First-principles data

| crystal | case | theory | remark | 0 K thermochemical limit for the reaction [eV] |
|---|---|---|---|---|
| O⁻ formation from gaseous CH3OO by electron-induced ion-pair dissociation, leaving a rearranged OCH3⁺ fragment | parent molecule: methylperoxyl radical | r²SCAN-D4//ωB97X-D3(BJ) | not checked against measurements | 8.62 |
| OH⁻ formation from Zr(OH)4 by gas-phase DEA with loss of neutral Zr(OH)3 | - | r²SCAN-D4//ωB97X-D3(BJ) | not checked against measurements | 3.63 |
| gas-phase dissociative electron attachment e⁻ + Si(nPr)Cl → Si(nPr)⁻ + Cl | - | PBE0-D3(BJ)//ωB97X-D3(BJ) | not checked against measurements | 3.52 |
| the gas-phase dissociative electron attachment e⁻ + TiEt → Ti + C2H5⁻ | - | ωB97M-V//ωB97X-D3(BJ) | not checked against measurements; a ground state's spin is unsure | 2.06 |
| gas-phase dissociative ionization e⁻ + SnMe → Sn⁺ + CH3 + 2 e⁻ | - | CCSD(T)//ωB97X-D3(BJ) | not checked against measurements | 9.35 |
| dissociative electron attachment to gas-phase TaF3Cl yielding Cl⁻ and TaF3 | - | CCSD(T)//ωB97X-D3(BJ) | not checked against measurements | 0.49 |
| the gas-phase ion-pair formation e⁻ + TiMeF → TiF⁺ + CH3⁻ + e⁻ | - | r²SCAN-D4//ωB97X-D3(BJ) | not checked against measurements | 9.87 |
| dissociative electron attachment to gas-phase WOI2 yielding O⁻ and WI2 | - | PBE0-D3(BJ)//ωB97X-D3(BJ) | not checked against measurements | 6.09 |
| gas-phase dissociative ionization e⁻ + EtCHO → CH3CH2CO + H⁺ + 2 e⁻ | parent molecule: propanal | r²SCAN-D4//ωB97X-D3(BJ) | - | 17.23 |
| gas-phase dissociative ionization e⁻ + MoEtCl3 → MoEtCl2 + Cl⁺ + 2 e⁻ | - | ωB97M-V//ωB97X-D3(BJ) | not checked against measurements | 16.69 |
| gas-phase dissociative electron attachment e⁻ + Ta(NEt)H3 → TaH3 + NEt⁻ | - | B2GP-PLYP-D3(BJ)//ωB97X-D3(BJ) | not checked against measurements | 6.68 |
| the gas-phase dissociative ionization e⁻ + InH2(NiPr2) → InH(NiPr2) + H⁺ + 2 e⁻ | - | r²SCAN-D4//ωB97X-D3(BJ) | not checked against measurements | 16.50 |
| gas-phase dissociative ionization e⁻ + ZrF(NMe2) → Zr(NMe2)⁺ (rearranged) + F + 2 e⁻ | - | PBE0-D3(BJ)//ωB97X-D3(BJ) | not checked against measurements; a ground state's spin is unsure | 12.26 |
| dissociative electron attachment to gas-phase SnCl2I2 yielding I⁻ and SnCl2I | - | CCSD(T)//ωB97X-D3(BJ) | not checked against measurements | -0.58 |
| gas-phase ion-pair process e⁻ + Y(OH)3 → Y(OH)2⁺ + OH⁻ + e⁻ | - | B2GP-PLYP-D3(BJ)//ωB97X-D3(BJ) | not checked against measurements | 9.22 |
| gas-phase dissociative ionization e⁻ + HfBr(NMe2) → Hf(NMe2) + Br⁺ + 2 e⁻ | - | r²SCAN-D4//ωB97X-D3(BJ) | not checked against measurements; includes a large, rough spin-orbit shift; the spin-orbit correction may lower a closed shell slightly too much | 16.48 |
| the gas-phase dissociative electron attachment e⁻ + GeMe2(CF3) → GeMe(CF3)⁻ + CH3 | - | r²SCAN-D4//ωB97X-D3(BJ) | not checked against measurements | 0.52 |
| dissociative electron attachment to gas-phase SiFI yielding I⁻ and SiF | - | PBE0-D3(BJ)//ωB97X-D3(BJ) | not checked against measurements | 0.15 |
| Mn⁺ + O⁻ ion-pair channel in gas-phase electron–MnO collisions | - | r²SCAN-D4//ωB97X-D3(BJ) | not checked against measurements | 10.29 |
| the gas-phase dissociative ionization e⁻ + Ni(MeCp)H → Ni(MeCp)⁺ + H + 2 e⁻ | - | r²SCAN-D4//ωB97X-D3(BJ) | not checked against measurements; a ground state's spin is unsure | 9.57 |
| gas-phase EI fragmentation pathway PtCl(CO)2 + e⁻ → [PtCl(CO)]⁺ + CO + 2e⁻ | - | B2GP-PLYP-D3(BJ)//ωB97X-D3(BJ) | not checked against measurements | 10.92 |
| gas-phase dissociative ionization e⁻ + Hf(NMe2)3(OMe) → Hf(NMe2)2(OMe)⁺ + NMe2 + 2 e⁻ | - | r²SCAN-D4//ωB97X-D3(BJ) | not checked against measurements | 9.29 |
| gas-phase ion-pair formation e⁻ + AuMe2(PMe3) → AuMe2⁻ + PMe3⁺ + e⁻ | - | B2GP-PLYP-D3(BJ)//ωB97X-D3(BJ) | not checked against measurements | 6.25 |
| the gas-phase dissociative electron attachment e⁻ + CHFBr → CHF + Br⁻ | - | B2GP-PLYP-D3(BJ)//ωB97X-D3(BJ) | not checked against measurements | -0.43 |